Task: estimate the RPBE ΔSCF on r2SCAN+rVV10 geometries result for a surface Ru atom (bonded to 6 Al and 4 Ru, and to Ru of the adsorbate; level with the adsorbate-free surface's top heavy atom) beside intact adsorbed RuCp2 on bare RuAl(110) surface (adsorbed at a surface density of 1.00 × 10¹⁴ per cm²) (remark: its lab check passed, but had no case like this; partly dissociated, with a bond stretched by over 18%; its calibration, in a metal, may not carry over; at best metastable, as a reacted form is lower).
Answer: Ru 3d5/2 core-level binding energy relative to E_F (calibrated against one experimental peak) 278.87 eV

Q: What does r2SCAN+rVV10 give for the removal of one surface atom as AlF3(g) on rearranged form of fluorinated α-Al2O3(1-102), with terminal F and bridging F, after replacing 0.8 O per nm² by 2 F each (1.22 nm² supercell) (remark: not checked against measurements; a rebuilt layer, which a real surface needn't reach; an upper bound)?
A: The ΔE_removal at the most favorable site found, with any ligands drawn from the surface is 3.22 eV.

Task: estimate the hybrid DFT (HSE06) result for a defect pair of a N-on-O substitution and a H interstitial defect in cubic Y₂O₃ (Ia3̄) (charge +1, spin 1/2, about C1 symmetry, nucleus: N with 1 H at 1.04 Å and 4 Y at 2.40 to 2.60 Å, part of the defect and with the most spin) (remark: this charge is never the stable one).
Answer: isotropic part of the nitrogen-14 hyperfine tensor 20.3 MHz, ¹⁴N anisotropic hyperfine constant b (A∥ = a + 2b) 36.6 MHz, spin-up minus spin-down electron count in the atom's Voronoi cell 0.734 electrons, s-orbital spin population in the atom's PAW sphere 0.017 electrons and atomic p spin population ρ_p (PAW sphere) 0.506 electrons

Task: estimate the DFT (PBEsol) result for ZnO (P6₃mc) (wurtzite, uniaxial strain perpendicular to the (112̄0) plane, in-plane lattice parameters fixed).
Answer: true tensile stress at 1.2% strain 2.40 GPa, true tensile stress at 3% strain 5.89 GPa, true tensile stress at 6% strain 11.3 GPa, true tensile stress at 9% strain 16.1 GPa, true tensile stress at 12% strain 20.2 GPa and true tensile stress at 15% strain 23.3 GPa

Task: estimate the HSE06//r2SCAN+rVV10 result for the removal of one surface atom as H2O(g) on rearranged form of α-cristobalite SiO2(101) with NH2, after adsorbing 1.2 HF per nm² (1.63 nm² cell) (remark: not checked against measurements; an upper bound; the surface is metastable, as it has a lower form).
Answer: ΔE_removal at the most favorable site found, with any ligands drawn from the surface 4.13 eV

Q: What does HSE06 on r2SCAN geometries give for an In atom (bonded to 6 O at 2.11 to 2.23 Å) in amorphous In-Ga-Zn oxide (In:Ga:Zn = 3:2:1) (defect-free, quenched sample 5) (remark: such values missed their lab check, which had only other elements; a learned potential made the glass; the sign means little, as η is near 1)?
A: The C_Q (e²qQ/h) of ¹¹⁵In is -58 MHz.

Q: What does DFT (r2SCAN) give for interstitial C in TiN (Fm-3m) (C takes a site of N and pushes that atom out, under 1 bar each of CH4 and H2, if no compound forms) (remark: not checked against measurements)?
A: The log10 of the carbon solubility (atoms per host atom) at 100 °C is -83.1, the log10 of the carbon solubility (atoms per host atom) at 400 °C is -43.5 and the log10 of the carbon solubility (atoms per host atom) at 800 °C is -24.8.

Task: estimate the HSE06 on r2SCAN geometries result for a Ga atom (with a share of the trapped electrons; neighbours O at 1.89, 1.92 and 2.04 Å; nearest metal Ga at 2.41 Å; 1.59 Å from the defect) at an O vacancy (charge 0; the missing O was bonded to 3 Ga; nearest metals Ga at 1.6 Å, Ga at 2.0 Å, Ga at 2.1 Å, In at 3.3 Å and Ga at 3.4 Å) in amorphous indium gallium oxide with an atomic In:Ga ratio of 1:2 (remark: such values missed their lab check; a learned potential made the glass; includes a lasting rearrangement of the glass).
Answer: ⁷¹Ga NMR quadrupolar coupling parameter C_Q -29.8 MHz and quadrupole asymmetry parameter η 0.61

Task: estimate the LAK on r2SCAN geometries result for an O atom (bonded to 2 Ga and 1 Zn; 2.84 Å from the defect) at an O vacancy holding two H (charge 0; as two H on metals; the missing O was bonded to 3 Ga; nearest metals Ga at 1.8 Å, Ga at 2.1 Å, Ga at 2.2 Å, Ga at 3.1 Å and Zn at 3.4 Å) in amorphous gallium zinc oxide with an atomic Ga:Zn ratio of 5:1 (remark: such values missed their lab check; a learned potential made the glass).
Answer: NQCC C_Q for ¹⁷O 4.28 MHz

Task: estimate the hybrid DFT (HSE06) result for Si on C's site next to interstitial N in 4H-SiC (P63mc) (in its lowest form at each charge) (remark: the pair may not be bound; its two charges lie on unlike sites or axes; not checked against measurements).
Answer: charge-state transition level (+/−) referenced to the VBM 2.32 eV, d(E_T − E_V)/dp, +1/-1 level 25 meV/GPa and ∂(E_CBM − ε(+1/-1))/∂P -22 meV/GPa

Task: estimate the rev-vdW-DF2 on r2SCAN+rVV10 geometries result for the reaction Sn-O + H2 → Sn-H + H-O of one molecule with one Sn-O bond in amorphous phase of ZnSnO₃ (at the bond with the lowest TS energy found) (remark: barely checked against measurements; a learned potential made the glass; probably about 0.2 eV too low, to judge by coupled cluster on molecules; the search is unsure in glasses with a metal; reducing the cations instead may be far more favourable; the molecule may have easier ways to react; the attacked bond doesn't fully break; a higher saddle may lie on the way).
Answer: E_act with respect to the molecule's most favorable state next to the bond 0.33 eV

Q: What does rev-vdW-DF2 give for the reaction Co(iPr-amd)2* + H* → Co(iPr-amd)* + HiPr-amd* on Co/Si-terminated CoSi(100) precovered with 10.2 H per nm² (1.56 nm² cell, HiPr-amd: N,N'-diisopropylacetamidine, iPr-amd: N,N'-diisopropylacetamidinate) (remark: this method missed its lab check on clean surfaces' barriers; the barrier may be far too high, as the path may not begin at the reactant's lowest pose; close to its periodic image, so may depend on the cell's size; the clean surface was searched harder than the layer; the clean surface's cell may differ in width; it binds differently on the clean surface)?
A: The difference in gas-referenced transition-state energy between the covered and clean surfaces (covered − clean) is 2.53 eV.

Q: What does HSE06-D3(BJ)//r2SCAN+rVV10 give for the reaction PH3(g) → PH2* + H* (dissociative adsorption) at two atoms of one trimer (bare As and bare As) on clean (2×2)-reconstructed InAs(111)B surface (1.92 nm² supercell) (remark: not checked against measurements; other bonds change too)?
A: The overall reaction energy, from the separated reactants to the product is 1.22 eV.

Q: What does LC-ωPBE-D3(BJ)/SMD//B3LYP-D4 give for the aqueous oxidation of the Si-H bond of Si(OH)-H on an edge of a ten-atom cage cut from silicon and capped with H, as on a (100) face (a cluster model of silicon) by ClO⁻ (1 M etchant, +3 explicit H2O, multi-step oxidation) (remark: this method missed its lab check; only the oxidant's O transfer was searched, and its Cl transfer may be much faster)?
A: The largest free energy barrier at 25 °C measured from the reactants or any preceding minimum is 91.9 kJ/mol and the lg(k/s⁻¹) per bond from Eyring theory at 25 °C and c(etchant) = 1 mol/L is -3.3.

Task: estimate the LC-ωPBE result for a near-interface Ga dangling bond with three N back-bonds at SiO₂ on both polar faces of Al₀.₂₅Ga₀.₇₅N (0.6 Å into the Al0.25Ga0.75N from interface 1, the metal face, (0001), of Al0.25Ga0.75N against SiO2, total charge 0, reaction: Ga• + HF → Ga-F + H) (remark: one path at one site in one model; not checked against measurements).
Answer: reaction energy at infinite separation of reactants and products 0.42 eV

Task: estimate the LC-ωPBE-D3(BJ)/SMD//B3LYP-D4 result for aqueous-phase Si–O bond scission by H₃PO₄ + H₃O⁺ in the SiO₂ model cluster Si(OH)₂F-OSi(OH)₃ (associative mechanism, 3 additional explicit waters, preformed etchant complex at 1 mol/L) (remark: this method missed its lab check; the change with temperature is unreliable).
Answer: common logarithm of the transition-state theory (TST) rate per bond per second with 1 molar pre-associated etchant at 80 °C 1.9 and common logarithm of the transition-state theory (TST) rate per bond per second with 1 molar pre-associated etchant at 160 °C 1.6

Q: What does binary-encounter-Bethe (BEB) theory on G0W0 levels//ωB97X-D3(BJ) give for gaseous Mo(O)MeCl (name: chloro(methyl)oxomolybdenum) (remark: not checked against measurements)?
A: The electron-impact ionisation rate coefficient for Maxwellian electrons at kT = 2 eV is 3.2e-16 m³/s, the electron-impact ionisation rate coefficient for Maxwellian electrons at kT = 3 eV is 2.7e-15 m³/s, the electron-impact ionisation rate coefficient for Maxwellian electrons at kT = 5 eV is 1.8e-14 m³/s and the electron-impact ionisation rate coefficient for Maxwellian electrons at kT = 10 eV is 9.3e-14 m³/s.

Q: What does PBEsol on r2SCAN geometries give for a single Mo impurity in carbon-doped silicon oxide (SiCOH) with 25% CH₂ bridging (in charge state 0, mean value across supercells) (remark: not checked against measurements; the glass is a bond-switching model; a lower path may be missing)?
A: The migration barrier over 10 Å from the lowest-energy site is 2.39 eV.

Task: estimate the r2SCAN on r2SCAN+rVV10 geometries result for a C atom (bonded to 3 H and Si, and to Hf of the surface) of intact adsorbed SiMe3(NHSiMe3) on clean m-HfO₂(001) (adsorbed at a surface density of 0.95 × 10¹⁴ per cm²) (remark: the surface is metastable, as it has a lower form; at best metastable, as a reacted form is lower; a bond of the surface opens).
Answer: initial-state Bader charge of C (no core hole) -0.83 e, QTAIM charge of C in the presence of the core hole, including the hole's charge -1.46 e and adsorbate's uptake of Bader electrons in response to core ionisation (overstates the charge transfer) 0.14

Q: What does DFT (r2SCAN) give for a Zn atom (bonded to 3 O and 1 H; to 4 O without the defect; 1.79 Å from the defect) at an O vacancy holding one H (charge +1; as H on metal; the missing O was bonded to 1 In, 1 Ga and 1 Zn; nearest metals Ga at 1.9 Å, Zn at 1.9 Å, In at 2.2 Å, Ga at 3.5 Å and Ga at 3.5 Å) in amorphous InGaZnO4 (cooled at 3 K/ps) (remark: such values missed their lab check; a learned potential made the glass)?
A: The nuclear quadrupole coupling constant C_Q of ⁶⁷Zn is 18.7 MHz and the quadrupole asymmetry parameter η is 0.69.

Task: estimate the rev-vdW-DF2 result for COOH/Ru(101̄5) precovered with tmm at a density of 2.2 nm⁻² (1.35 nm² cell, tmm: trimethylenemethane) (remark: the layer rearranges into a lower form than its reference; the search may have missed a lower arrangement of the layer).
Answer: net Bader charge of the adsorbate -0.50 e, change in surface work function after adsorption -0.12 eV and maximum harmonic vibrational wavenumber of the adsorbate 3476 cm^-1

Q: What does transition-state theory on PBEsol give for one Ti adatom at the triangular-microfaceted B step of the Pt(111) surface (remark: the same calculation in r2SCAN+rVV10 missed its lab check on barriers; the adatom is metastable, as it's lower once it enters or rearranges the surface)?
A: The ledge-diffusion hop rate per path along the step bottom at 25 °C is 850000 s⁻¹, the ledge-diffusion hop rate per path along the step bottom at 100 °C is 1.7e+07 s⁻¹, the ledge-diffusion hop rate per path along the step bottom at 250 °C is 4.8e+08 s⁻¹ and the ledge-diffusion hop rate per path along the step bottom at 400 °C is 3.1e+09 s⁻¹.

Task: estimate the DFT (r2SCAN) result for SiGe (F-43m) at 6.25% Mn occupancy of the Ge site (1.5×10²¹ Mn atoms per cm³) (ordered alloy supercell, periodic charge-neutral doping, pristine r2SCAN lattice constants, SOC not included) (remark: not checked against measurements; its carriers are neither clearly free nor bound; the valence band edge is ill-defined).
Answer: average minority-spin Mn d-level energy in the conduction band above the valence-band edge 1.49 eV, E_min − E_VBM of the minority-spin Mn d level in the conduction band 0.59 eV, top of the minority-spin-channel Mn d band inside the conduction band, referenced to the VBM 3.29 eV, occupied fraction of the Mn d-derived minority-spin level inside the conduction band 0.0 % and Mn-projected weight of the minority-spin Mn d level within the conduction band 56 %

Task: estimate the DFT (r2SCAN) result for Hf (P6₃/mmc) (tensile loading in the [101̄0] direction, uniaxial stress state).
Answer: minimum phonon frequency over q-points commensurate with a small supercell at a tensile strain of 5% (excluding acoustic modes at Γ, imaginary given as negative) 0.84 THz